Task: estimate the HSE06 with spin–orbit coupling result for AgAuP3 (No. 12).
Answer: 300 K thermoelectric power (TEP) without doping -310 μV K⁻¹, 600 K thermoelectric power (TEP) without doping -189 μV K⁻¹ and 900 K thermoelectric power (TEP) without doping -154 μV K⁻¹

Task: estimate the r²SCAN result for LaCoSi3 (No. 107).
Answer: one-dimensional rms displacement of La atoms at 0 K 0.033 Å, one-dimensional rms displacement of Co atoms at 0 K 0.038 Å and one-dimensional rms displacement of Si atoms at 0 K 0.051 Å

Q: What does r2SCAN+U give for Sr2CrMoO6 (No. 12)?
A: The magnetization M is 0.00 μB/atom.

Q: What does r2SCAN+rVV10 give for Ca4Se3S (No. 13) (for T = 600 K)?
A: The phonon frequency at which cumulative κ_lat reaches 50% of the total is 61 cm^-1 and the phonon frequency at which cumulative κ_lat reaches 90% of the total is 121 cm^-1.

Q: What does r2SCAN with spin–orbit coupling give for free holes in calcite-type InBO3?
A: The Seebeck coefficient (1e+18 cm⁻³ doping, 900 K) is 844 μV K⁻¹, the Seebeck coefficient (1e+19 cm⁻³ doping, 900 K) is 645 μV K⁻¹, the Seebeck coefficient (1e+20 cm⁻³ doping, 900 K) is 447 μV K⁻¹ and the Seebeck coefficient (1e+21 cm⁻³ doping, 900 K) is 249 μV K⁻¹.

Q: What does r²SCAN give for Li2In2SiS6 (No. 9) (for T = 600 K)?
A: The κL,a is 1.2 W/mK, the κ_lat (b axis) is 0.88 W/mK and the phonon thermal conductivity parallel to c is 1.3 W/mK.

Q: What does r2SCAN with spin–orbit coupling give for RhSbS (No. 198) (remark: The undoped crystal's own electrons and holes change the coefficient by 10 μV/K or more up to 10¹⁸ per cm³ at 900 K, and the second set's often at heavier doping and lower temperature too. Those values hang on the gap, and on giving electrons and holes the same relaxation time. r2SCAN usually makes a gap too narrow. HSE06 gives these bands a gap of 1.43 eV)?
A: The S (undoped, τ ∝ 1/DOS, 600 K) is 798 μV K⁻¹ and the S (undoped, τ ∝ 1/DOS, 900 K) is 486 μV K⁻¹.

Task: estimate the HSE result for holes in TmP5 (P21/m).
Answer: Seebeck coefficient (1e+18 cm⁻³ doping, 300 K) 440 μV K⁻¹, Seebeck coefficient (1e+19 cm⁻³ doping, 300 K) 248 μV K⁻¹, Seebeck coefficient (1e+20 cm⁻³ doping, 300 K) 93 μV K⁻¹ and Seebeck coefficient (1e+21 cm⁻³ doping, 300 K) 50 μV K⁻¹

Task: estimate the r²SCAN result for Cu2CdGeSe2S2 (No. 5) (for T = 300 K).
Answer: third-order anharmonic force in classically sampled thermal configurations as a percent of the harmonic force 22, percentage share of four-phonon interactions in the scattering of heat-conducting phonons 15 and Wigner coherence term as a percentage of total κL 3

Q: What does HSE06 with spin–orbit coupling give for free holes in Sr2HfS4 (No. 55)?
A: The maximum power factor divided by relaxation time at 300 K is 4.3 ×10¹⁰ W/(m K² s), the maximum power factor divided by relaxation time at 600 K is 14 ×10¹⁰ W/(m K² s) and the maximum power factor divided by relaxation time at 900 K is 24 ×10¹⁰ W/(m K² s).

Task: estimate the HSE06 with spin–orbit coupling result for n-type conduction in tetragonal TlS (No. 140).
Answer: maximum power factor divided by relaxation time at 300 K 13 ×10¹⁰ W/(m K² s), maximum power factor divided by relaxation time at 600 K 41 ×10¹⁰ W/(m K² s) and maximum power factor divided by relaxation time at 900 K 66 ×10¹⁰ W/(m K² s)

Q: What does r²SCAN give for Ca2SnO4 (No. 74)?
A: The wavenumber ν̃ of the most intense IR line is 338 cm^-1, the band strength A of the most intense IR absorption is 712 km/mol, the summed IR intensity ΣI_IR is 4432 km/mol and the highest LO frequency of the IR-active modes is 679 cm^-1.